CdMgNa2 (P63/mmc, No. 194) by PET-MAD-S 1.6 (machine-learned potential) => ΔEf 0.01 eV per atom
Pb7C (Amm2, No. 38) by PW91 => ΔEf 0.51 eV per atom
FeV3Zn2O8 (C2/m, No. 12) by PBE+U => ΔEf -2.21 eV per atom
HgPbSTe (R3m, No. 160) by MACE-MPA-0 (machine-learned potential) => ΔEf -0.16 eV per atom
Mo2S3Se (Pm, No. 6) by DFT (LDA) (remark: doubtful: it includes the strain energy of another functional's geometry) => ΔEf -1.00 eV per atom
PtNa2C2 (P-3m1, No. 164) by DFT-PBE => ΔEf -0.12 eV per atom
SnBe2LiGe (P4/nmm, No. 129) by DFT-PBE => ΔEf 0.09 eV per atom
Cu4CaLi (Cmmm, No. 65) by MACE-MPA-0 (machine-learned potential) => ΔEf -0.12 eV per atom
Zr3Si5Ge8 (Pmm2, No. 25) by PET-MAD-S 1.6 (machine-learned potential) => ΔEf 0.18 eV per atom
Ta3ZrSi2 (Pmc21, No. 26) by DFT (r2SCAN) (remark: doubtful: it includes the strain energy of another functional's geometry) => ΔEf -0.63 eV per atom
Al2LuScO6 (R3, No. 146) by MACE-MPA-0 (machine-learned potential) => ΔEf -3.40 eV per atom
Sn3ZnO4 (P4mm, No. 99) by DFT (LDA) (remark: doubtful: it includes the strain energy of another functional's geometry) => ΔEf -1.28 eV per atom
Nb5W (P2/m, No. 10) by MACE-MPA-0 (machine-learned potential) => ΔEf -0.01 eV per atom
Ni2PdPt3Fe2 (Pmm2, No. 25) by DFT-PBE => ΔEf -0.16 eV per atom
SnGeTe4, two-dimensional crystal by DFT-PBEsol => ΔEf 0.06 eV per atom
Al3PtRu4NbTi (Amm2, No. 38) by PET-OMat-S (machine-learned potential) => ΔEf -0.69 eV per atom
Zr2SrSnO6 (Cmmm, No. 65) by SevenNet-0+D3(BJ) (machine-learned potential) => ΔEf -2.88 eV per atom
TaTiSiGe (Pmn21, No. 31) by PET-OMat-S (machine-learned potential) => ΔEf -0.33 eV per atom
GeSiO4 (C2221, No. 20) by rSCAN (remark: doubtful: it includes the strain energy of another functional's geometry) => ΔEf -2.41 eV per atom
PdCd (Pm-3m, No. 221) by DFT (r2SCAN) => ΔEf -0.45 eV per atom
GaAlHf4 (P4/mcc, No. 124) by DFT-PBEsol => ΔEf -0.35 eV per atom
Mn2Ti4Ba3O15 (C2/m, No. 12) by PBE+U => ΔEf -3.07 eV per atom
Ru6WTa (P4/mmm, No. 123) by DFT (r2SCAN) => ΔEf -0.11 eV per atom
SnCdO3 (R32, No. 155) by DFT-PBE => ΔEf -1.38 eV per atom
TiZrPb2O6 (R3m, No. 160) by SevenNet-l3i5 (machine-learned potential) => ΔEf -2.36 eV per atom
ZnHg3 (Fm-3m, No. 225) by PET-OMat-S (machine-learned potential) => ΔEf 0.12 eV per atom
GeSc2Te4, two-dimensional crystal by DFT (r2SCAN) (remark: doubtful: it includes the strain energy of another functional's geometry) => ΔEf -0.96 eV per atom
Sn2NiPd (Pmc21, No. 26) by PET-OMat-S (machine-learned potential) => ΔEf -0.35 eV per atom
Cr3Hg2O8 (P4bm, No. 100) by PBE+U => ΔEf -1.34 eV per atom
Nb5Hf2N7 (C2/m, No. 12) by PET-OMAD-S (machine-learned potential) => ΔEf -1.41 eV per atom
LaAuCdCu (F-43m) by SevenNet-l3i5 (machine-learned potential) => ΔEf -0.43 eV per atom
SrHfSi3O9 (P-6c2) by DFT (r2SCAN) => ΔEf -3.35 eV per atom